{"compound": "Ba2LaInSe4", "space_group": "P2/m, no. 10", "method": "r2SCAN+rVV10", "energy offset between the first and second valence bands [eV]": 1.53}
{"compound": "Cs2KPuBr6", "space_group": "Fm-3m, no. 225", "method": "r2SCAN+rVV10", "conduction-band density-of-states effective mass [m_0]": 17, "300 K effective density of conduction-band states NC [cm⁻³]": 1.7e+21, "separation between the lowest conduction band and the next one of the same spin [eV]": 0.00, "energy separation to the opposite-spin conduction band minimum [eV]": 1.67, "mh* (DOS) [m_0]": 21, "NV (300 K) [cm⁻³]": 2.4e+21}
{"compound": "ZnMnTi(PO4)3", "space_group": "Cc", "method": "HSE06", "maximum absolute local magnetic moment on Mn (atomic-sphere integration) [μB]": 3.28}
{"compound": "BaPdGe2", "space_group": "R-3m, no. 166", "method": "r²SCAN", "bare intraband plasma frequency ħω_p [eV]": 3.89, "minimum unscreened plasma energy over polarizations [eV]": 2.77, "energy of the lowest plasmon mode [eV]": 11.86, "solar absorptance of an opaque sample [%]": 52, "visible light transmission (VLT) through a 10 nm film [%]": 38, "hyperbolic spectral bandwidth Δ(ħω) [eV]": 0.00}
{"compound": "InAsSe3", "space_group": "Cmc21, no. 36", "method": "r2SCAN+SOC", "spin-orbit-induced spin splitting in the valence band [meV]": 91, "spin-splitting energy ΔE (CB) [meV]": 82}
{"compound": "Ba2Au2P", "space_group": "C2/m, no. 12", "method": "r2SCAN+rVV10", "mean Bader charge on barium atoms [e]": 1.33, "mean Bader charge on gold atoms [e]": -0.83, "mean Bader charge on phosphorus atoms [e]": -0.99}
{"compound": "GdI", "space_group": "R-3m, no. 166", "method": "HSE06", "computed band gap [eV]": 0.00}
{"compound": "CuZn2F6", "space_group": "Pnnm, no. 58", "method": "r2SCAN+U", "saturation magnetisation μ_0M_s [T]": 0.11}
{"compound": "K2Tl2Te2S", "space_group": "C2/m, no. 12", "method": "r2SCAN+rVV10", "minimum Tl–S interatomic distance [Å]": 2.65, "minimum Tl–Te interatomic distance [Å]": 3.04, "minimum K–S interatomic distance [Å]": 3.16}
{"compound": "ScZrAl2", "space_group": "Cmmm", "method": "r²SCAN", "CIELAB lightness L*": 77, "CIELAB a*": 2, "CIE b*": 4, "metric chroma C*ab": 4}
{"compound": "CuAgAu4Zn2", "space_group": "R-3m, no. 166", "method": "r²SCAN", "imaginary dielectric function ε2 (interband only) at 3 eV": 8.8, "imaginary dielectric function ε2 (interband only) at 5 eV": 5.0}
{"compound": "La8IrAs3Te4", "space_group": "R-3m, no. 166", "method": "r2SCAN+rVV10", "saturation magnetisation μ_0M_s [T]": 0.052, "spin polarization at the Fermi level [%]": 15}
{"compound": "1T-Nb2CS2", "space_group": "P-3m1", "method": "r2SCAN+rVV10", "mean Bader charge on niobium atoms [e]": 1.80, "mean Bader charge on carbon atoms [e]": -1.89, "mean Bader charge on sulfur atoms [e]": -0.85}
{"compound": "Nb2Ru5ZnB2", "space_group": "P4/mbm, no. 127", "system": "99Ru Mössbauer spectrum", "method": "r²SCAN", "average Mössbauer isomer shift (IS) referenced to ruthenium metal [mm/s]": -0.20}
{"compound": "diammonium squarate ((NH4)2C4O4)", "space_group": "P21/c, no. 14", "method": "r2SCAN+rVV10 shifted to the HSE06 gap", "index of refraction at 589 nm along a principal axis tilted 23° from a": 1.49, "refractive index n for 589 nm light polarised at 14° to the c axis": 1.95, "RI at 589 nm (along b)": 1.95}
{"compound": "Ta3SbS8", "space_group": "P63mc, no. 186", "method": "r²SCAN", "reflectivity at 450 nm [%]": 35, "reflectivity at 550 nm [%]": 30, "reflectivity at 633 nm [%]": 37, "reflectivity at 650 nm [%]": 36}
{"compound": "Fr3Be2F8", "space_group": "R-3m, no. 166", "method": "r²SCAN", "computed full band gap of the gapped spin channel [eV]": 7.91}
{"compound": "YMg6Ag2", "space_group": "P4/mmm, no. 123", "method": "r²SCAN", "number of electrons in occupied 4d states per Y atom": 2.2, "occupied Y 4d band center relative to the Fermi level [eV]": -1.57, "number of electrons in occupied 4d states per Ag atom": 9.8, "occupied Ag 4d band center relative to the Fermi level [eV]": -5.32}
{"compound": "Ni2ZnSi", "space_group": "P4/mmm, no. 123", "method": "r²SCAN", "number of electrons in occupied 3d states per Ni atom": 9.0, "occupied Ni 3d band center relative to the Fermi level [eV]": -2.55, "number of electrons in occupied 3d states per Zn atom": 10, "occupied Zn 3d band center relative to the Fermi level [eV]": -7.63, "number of electrons in occupied 3p states per Si atom": 3.1, "occupied Si 3p band center relative to the Fermi level [eV]": -5.69}
{"compound": "MoPt6Zn", "space_group": "P4/mmm, no. 123", "method": "r²SCAN", "magnetic moment [μB per atom]": 0.00}
{"compound": "InMo6S8", "space_group": "R-3, no. 148", "method": "r²SCAN", "CIELAB lightness L*": 70, "CIELAB a*": 1, "CIE b*": 0.00, "metric chroma C*ab": 1}
{"compound": "Yb2Co2SiC", "space_group": "Immm, no. 71", "method": "r²SCAN", "electronic density of states at the Fermi level N(EF) [per eV per atom]": 1.28}
{"compound": "Li2BaHfCl8", "space_group": "C2/m, no. 12", "method": "HSE06", "computed minimum direct band gap [eV]": 4.79, "computed electronic band gap Eg with SOC included [eV]": 4.77, "computed SOC-corrected minimum direct gap [eV]": 4.77}
{"compound": "Mn2AuS4", "space_group": "Fd-3m, no. 227", "method": "r2SCAN+SOC", "m_orb(Mn) for M ∥ a [μB]": -0.008, "m_orb(Au) for M ∥ a [μB]": 0.057, "m_orb(S) for M ∥ a [μB]": -0.004}